{"formula": "trigonal GeBrI", "sg": "P3m1", "case": "neutral I vacancy, 27-site supercell", "xc": "rev-vdW-DF2", "remark": "doubtful: the moment doesn't fit the electron count, so bands are partly filled on this k-mesh", "net spin moment of the cell [μB]": 0.745, "largest spin moment on one atom [μB]": 0.073}
{"formula": "orthorhombic ordered WGe0.5Si1.5", "sg": "Amm2", "case": "(010) surface, 9.1 Å thick", "xc": "DFT (LDA)", "density of states within about 0.2 eV of the Fermi level [states/eV per atom]": 0.525}
{"formula": "monoclinic CaSb2", "sg": "P2_1/m", "case": "(010) surface, 6.4 Å thick", "xc": "WC", "remark": "doubtful", "work function [eV]": 3.9}
{"formula": "orthorhombic TiWO5", "sg": "Pmn2_1", "case": "(100) surface, 5.7 Å thick", "xc": "MACE-MPA-0 (machine-learned potential)", "surface energy [J/m²]": 0.6}